Compound & Functional & Remark & log₁₀ of the forward rate constant k_f (s⁻¹) at 200 °C & log₁₀ of the forward rate constant k_f (s⁻¹) at 300 °C & log₁₀ of the forward rate constant k_f (s⁻¹) at 400 °C & log10(k_rev/s⁻¹) at 300 °C, per site at unit coverages \\
\hline
the reaction CH2N* → HCN* + H* on Al-terminated D023-ZrAl3(110) & harmonic transition-state theory on rev-vdW-DF2 & this method missed its lab check on barriers & 1.4 & 3.4 & 4.8 & 7.8 \\